Simulation summary

Si-I, Fe_{Si}, charge 0, spin 2, about Cs symmetry, nucleus: Fe with 4 Si at 2.39 to 2.44 Å, part of the defect and with the most spin | PBEsol on HSE06 geometries (remark: not a gapped ground state in this method) | spin density integrated over the atom's Voronoi cell: 3.101 electrons